{"compound": "Cs2Se", "space_group": "Fdd2", "method": "PET-OMAD-S (machine-learned potential)", "energy of formation [eV/atom]": -1.0}